We ran r2SCAN+D3(BJ) on C16H4Cl4As4 (P-1) (at a pressure of 1.5 GPa) (remark: doubtful: it relaxed to a cell whose proportions differ from the given one's by over 8%) and found that its atomic volume is 13.9 Å³/atom.
When half-Heusler ScAuSn (F-43m) is calculated with revTPSS (remark: doubtful: the gap is so narrow that the bands may be crossed or inverted), the calculated band-gap energy is 0.02 eV.